Simulation summary

Within r2SCAN+rVV10, the reaction Zr(NMe2)4 → C8H23N4Zr* + H* (by C-H scission; Zr(NMe2)4 = tetrakis(dimethylamido)zirconium) at a full inhibitor layer of acetylacetone (enol) (bound by Hacac → C5H7O2* + ½ H2; 2.7 per nm²), less one molecule per cell, on clean (110) facet of W (1.48 nm² cell) is found to have a Bader charge of the reacting W atom at the transition state of 0.19 e, a Bader charge of the reacting C atom at the transition state of 0.06 e and a Bader charge of the reacting H atom at the transition state of -0.16 e.